transition-state theory with Eckart tunneling on ωB97M-V//ωB97X-D3(BJ) run on gas-phase addition MoO2(acac)2 + BH3 → MoH(O)(BH2O)(acac)2, acac: acetylacetonate (remark: not checked against measurements; overstated, as the saddle lies below the reactants; may be far slower at low pressure) finished: common logarithm of the limiting high-pressure reaction probability per collision at 100 °C = -0.4, common logarithm of the limiting high-pressure reaction probability per collision at 200 °C = -1.1, common logarithm of the limiting high-pressure reaction probability per collision at 300 °C = -1.7, common logarithm of the limiting high-pressure reaction probability per collision at 400 °C = -2.1
LAK on r2SCAN geometries run on hexagonal AlN (P63mc) with Si substituting for 2.78% of the Al atoms (1.3×10²¹ cm⁻³), periodic neutral doping, host r2SCAN lattice, single mirror plane at the site, without spin-orbit coupling (remark: not checked against measurements; another form is close in energy, and other methods may prefer it; one dopant per cell can't show mixed charge states) finished: number of mobile carriers per dopant in the bands of the host = 0.00